DFT results

GAM gives Sc2Mn2Ga2C (C2/m, No. 12) a density of states within about 0.2 eV of the Fermi level of 0.699 states/eV per atom.
rev-vdW-DF2 gives a 2D sheet of HfVS2Te2 (P2/m, No. 10) (1 layer) a density of states within about 0.2 eV of the Fermi level of 0.634 states/eV per atom, a spin polarisation near the Fermi level of 63.73 % and a largest spin moment on one atom of 1.218 μB.
r2SCAN+SOC gives the Sc4Pt2AuAg (11-20) surface (R-3m, No. 166) (9.3 Å film) a density of states within about 0.2 eV of the Fermi level of 0.763 states/eV per atom.
HSE03+SOC predicts that the HfTi2C2N (1 1 0) surface (I4mm, No. 107) (6.6 Å film) has a density of states within about 0.2 eV of the Fermi level of 0.221 states/eV per atom.
PBEsol+D3 gives SrCaAuZn (Amm2, No. 38) a density of states within about 0.2 eV of the Fermi level of 0.650 states/eV per atom and a mean Fermi velocity of 4.274 10⁵ m/s.
GGA-PBEsol gives the Ag3Cu2Al3 (11-20) surface (R3m, No. 160) (4.2 Å film) (remark: doubtful) a density of states within about 0.2 eV of the Fermi level of 0.404 states/eV per atom.
HSE predicts that the Au3InSbBi (0 1 0) surface (P21/m, No. 11) (8.2 Å film) has a density of states within about 0.2 eV of the Fermi level of 0.259 states/eV per atom.
SOGGA gives Ba4Mg5La (P4/mmm, No. 123) (remark: doubtful) a density of states within about 0.2 eV of the Fermi level of 0.997 states/eV per atom.
GGA-PBEsol gives the (11-20) surface of Ti2V2CN3 (R-3m) (7.4 Å film) a density of states within about 0.2 eV of the Fermi level of 0.562 states/eV per atom.
r²SCAN gives the AuSn4 (1 1 0) surface (I41/a, No. 88) (4.4 Å film) (remark: doubtful) a density of states within about 0.2 eV of the Fermi level of 0.277 states/eV per atom.
HSE predicts that the Sc4PdZnGa2 (11-20) surface (R-3m, No. 166) (4.7 Å film) has a density of states within about 0.2 eV of the Fermi level of 0.569 states/eV per atom.
HSE gives the (101) surface of Ta4PtNi (P4/mcc) (3.9 Å film) a density of states within about 0.2 eV of the Fermi level of 0.777 states/eV per atom.
vdW-DF3-opt1 gives the Ni8SnAs2 (1 0 0) surface (P-1, No. 2) (8.2 Å film) a density of states within about 0.2 eV of the Fermi level of 0.801 states/eV per atom.
HSE gives Ba2MgAu6Si (R-3m, No. 166) (remark: doubtful) a density of states within about 0.2 eV of the Fermi level of 0.324 states/eV per atom.
HSE predicts that GdPt2Ge2 (P4/nmm, No. 129) has a density of states within about 0.2 eV of the Fermi level of 0.386 states/eV per atom, a spin polarisation near the Fermi level of 2.56 % and a largest spin moment on one atom of 7.173 μB.
HSEsol predicts that the Ti3Ru (1 0 0) surface (Immm, No. 71) (9.2 Å film) has a density of states within about 0.2 eV of the Fermi level of 0.821 states/eV per atom.
GGA-PBEsol gives the (11-20) surface of Pt2Ni3Sn4 (P3m1) (4.2 Å film) a density of states within about 0.2 eV of the Fermi level of 0.700 states/eV per atom.
GGA-PBEsol predicts that KErTe2 (R-3m) (remark: doubtful) has a density of states within about 0.2 eV of the Fermi level of 2.183 states/eV per atom.
r2SCAN+SOC predicts that Ti2PdCu2 (P4/nmm) has a density of states within about 0.2 eV of the Fermi level of 0.455 states/eV per atom.
GGA-PBEsol predicts that the PdAuCu3 (0 0 1) surface (C2/c, No. 15) (8.7 Å film) has a density of states within about 0.2 eV of the Fermi level of 0.316 states/eV per atom.
WC predicts that a (001) film of Sc4TiSb5 (about 14 Å thick ({100} on the underlying cubic axes), with La for the outermost Sc) has a density of states within about 0.2 eV of the Fermi level of 0.450 states/eV per atom.
r²SCAN gives the Sc2Rh4Pt2B (1 0 1) surface (I4/mmm, No. 139) (18.4 Å film) a density of states within about 0.2 eV of the Fermi level of 0.861 states/eV per atom.
optPBE-vdW gives a (10-10) film of La3Bi2Se (about 12 Å thick (on the ordered crystal's own axes), with As for the outermost Bi) a density of states within about 0.2 eV of the Fermi level of 0.802 states/eV per atom.
vdW-DF3-opt1 gives the (101) surface of VMo4Ge3 (I4/mcm) (10.9 Å film) a density of states within about 0.2 eV of the Fermi level of 0.766 states/eV per atom.
r²SCAN gives a slab model of the (010) surface of IrRhAl4 (about 7 Å thick (on the ordered crystal's own axes), with Pt for the outermost Al) a density of states within about 0.2 eV of the Fermi level of 0.740 states/eV per atom.
r2SCAN+D3(BJ)-ATM+SOC gives a 2D sheet of Hf2TiTe6 (R-3, No. 148) (2 layers) (remark: doubtful: the k-mesh, or the interpolation on it, may be too coarse) a density of states within about 0.2 eV of the Fermi level of 0.348 states/eV per atom.
GGA-PBEsol gives a slab model of the (100) surface of BaGa3Al (about 11 Å thick, with In for the outermost Al) (remark: doubtful) a density of states within about 0.2 eV of the Fermi level of 0.494 states/eV per atom.
r2SCAN+SOC predicts that CaYPt2 (P4/mmm, No. 123) has a density of states within about 0.2 eV of the Fermi level of 0.406 states/eV per atom and a mean Fermi velocity of 7.692 10⁵ m/s.
OFR2 gives LaYBiTe (R3m, No. 160) a density of states within about 0.2 eV of the Fermi level of 0.465 states/eV per atom and a mean Fermi velocity of 5.758 10⁵ m/s.
r²SCAN predicts that the MoSiC2 (11-20) surface (R3m, No. 160) (6.2 Å film) has a density of states within about 0.2 eV of the Fermi level of 0.237 states/eV per atom.
r2SCAN+SOC predicts that a 2D sheet of HfTaS2Se2 (Cm, No. 8) (2 layers) has a density of states within about 0.2 eV of the Fermi level of 0.378 states/eV per atom.
HSEsol+SOC predicts that the (110) surface of MgTaRh2 (P4/mmm) (4.3 Å film) has a density of states within about 0.2 eV of the Fermi level of 0.557 states/eV per atom.